DFT results

At the DFT (r2SCAN) level, Y2MgAg3 in P-3m1 shows a r2SCAN plasma frequency of 3.51 eV, a r2SCAN resistivity of a square wire of width 8 nm at 300 K of 70.5 μΩ·cm, a r2SCAN electron-phonon resistivity at 77 K in the Ziman approximation of 12.34 μΩ·cm, a r2SCAN Drude scattering time τ at 300 K of 7.1 fs, a r2SCAN phonon-limited TCR at 300 K of 0.342 % per K and a ratio of the largest to the smallest principal resistivity calculated with r2SCAN of 1.20.
According to hybrid DFT (HSE06), GaSb (gallium antimonide) has a magnetization M of 0.0 μB/atom.
At the r2SCAN+rVV10 level, AgMgF3 in R-3c shows a theoretical density of 5.35 g/cc, a decomposition energy (negative if stable) of -10 meV atom⁻¹ and a cohesive energy Ec of 4.33 eV/atom.
According to spin-polarised G0W0@HSE06 (with r2SCAN+U's spin-orbit coupling added), wolframite-type manganese molybdate (start: HSE06) has a G0W0(HSE06) quasiparticle gap including SOC of 2.85 eV, an exchange splitting of the conduction band minimum from G0W0 on top of HSE06 including spin-orbit coupling of 0.00 eV and an energy of the lowest unoccupied d state above the CBM (G0W0 on HSE06, with SOC) of 0.00 eV.
According to derived from AMSET without the carriers' screening of phonons (r2SCAN's bands fitted to HSE06's, with spin-orbit coupling), and from the phonons' Boltzmann equation (r2SCAN+rVV10), MgHgTe2 in I-42d (temperature: 300) has a maximum n-type thermoelectric figure of merit at 600 K (κL scaled from 300 K) of 0.415.
At the DFT (r2SCAN) level, Sc8C4N in R-3m shows a V/N of 16 Å3/atom.
According to DFT (r2SCAN), Ti3SiN2 in P63/mmc has a relative width of the superconducting gap distribution on the Fermi surface in r2SCAN, with any spin-orbit coupling correction of 61 %, a clean-limit London penetration depth (r2SCAN, with any spin-orbit correction) of 77 nm, a r2SCAN superconducting coherence length in the clean limit, including any spin-orbit correction of 103 nm, a product λ⟨ω²⟩ of EPC constant and mean square phonon frequency in r2SCAN, with any SOC correction of 922 meV² and an ωln of 33.0 meV.
At the DFT (r2SCAN) level, a (2-1-12)-oriented Zr6CN2 surface in P-31m shows a specific surface energy of 1.8 J m-2.